Simulation summary

Calculations on Mn2ZnP2 [P42/nmc, no. 137] (transition: Néel) with r²SCAN fit to orders yield a Curie-Weiss temperature by the fit to orders of -2300 K, a magnon bandwidth by the fit to orders of 207 meV and a magnon speed by the fit to orders of 58.8 km/s.
Calculations on perovskite KNiF3 [Pm-3m, no. 221] (transition: Néel) with r²SCAN+U fit to orders yield a Curie-Weiss temperature by the fit to orders of -290 K, a magnon bandwidth by the fit to orders of 69 meV and a magnon speed by the fit to orders of 24.4 km/s. Experimentally, it has a Curie-Weiss temperature of -851 K (fit above 650 K).
With r²SCAN fit to orders, we obtain for Cs2NaFe3O6 [C2, no. 5] (transition: Néel) a Curie-Weiss temperature by the fit to orders of -1994 K.
Calculations on ordered VSe0.5S0.5 [P-6m2, no. 187] (transition: Néel) with r²SCAN+rVV10 fit to orders yield a Curie-Weiss temperature by the fit to orders of -1479 K.
With r²SCAN+U fit to orders, we obtain for K2Co2O5 [C2/c] (transition: Néel) a Curie-Weiss temperature by the fit to orders of -1953 K, a magnon bandwidth by the fit to orders of 192 meV and a magnon speed by the fit to orders of 67.9 km/s.
Calculations on Lu2NiMnO6 [P21/c] (transition: Curie) with r²SCAN+U fit to orders yield a Curie-Weiss temperature by the fit to orders of 115 K, a magnon bandwidth by the fit to orders of 58 meV and a spin-wave stiffness by the fit to orders of 50 meV Å².
Calculations on TlFeCrF6 [I-4m2, no. 119] (transition: Curie) with r²SCAN+U fit to orders yield a Curie-Weiss temperature by the fit to orders of 91 K, a magnon bandwidth by the fit to orders of 29 meV and a spin-wave stiffness by the fit to orders of 36 meV Å².
Calculations on KPdRhF6 [Pmmm, no. 47] (transition: Néel) with r²SCAN fit to orders yield a Curie-Weiss temperature by the fit to orders of -671 K.
With r²SCAN+U fit to orders, we obtain for Cs3CoFe3O8 [P1] (transition: Curie) a Curie-Weiss temperature by the fit to orders of -2074 K.
Calculations on MnPtO4 [I41md, no. 109] (transition: Néel) with r²SCAN+U fit to orders yield a Curie-Weiss temperature by the fit to orders of -116 K.
Calculations on CaMn4O5 [I-4] (transition: Néel) with r²SCAN+U fit to orders yield a Curie-Weiss temperature by the fit to orders of -865 K.
With r²SCAN+U fit to orders, we obtain for RbMnF4 [Pbam] (transition: Curie) a Curie-Weiss temperature by the fit to orders of 129 K, a magnon bandwidth by the fit to orders of 33 meV and a spin-wave stiffness by the fit to orders of 14 meV Å². In the lab, RbMnF4 (P21/c) shows a Curie-Weiss temperature of -14 K (powder, magnetic susceptibility).
With r²SCAN fit to orders, we obtain for Na2MnO3 [C2/m] (transition: Néel) a Curie-Weiss temperature by the fit to orders of -91 K.
With r²SCAN+U fit to orders, we obtain for rhodochrosite (MnCO3) [R-3c, no. 167] (transition: Néel) a Curie-Weiss temperature by the fit to orders of -49 K, a magnon bandwidth by the fit to orders of 4 meV and a magnon speed by the fit to orders of 1.7 km/s. Experiment gives it a Curie-Weiss temperature of -40 K.
Calculations on VO [Cmcm, no. 63] (transition: Néel) with r²SCAN+U fit to orders yield a Curie-Weiss temperature by the fit to orders of -2727 K.
With r²SCAN+U+rVV10 fit to orders, we obtain for Mg3NiO4 [Pm-3m, no. 221] (transition: Néel) a Curie-Weiss temperature by the fit to orders of -584 K, a magnon bandwidth by the fit to orders of 129 meV and a magnon speed by the fit to orders of 47.1 km/s.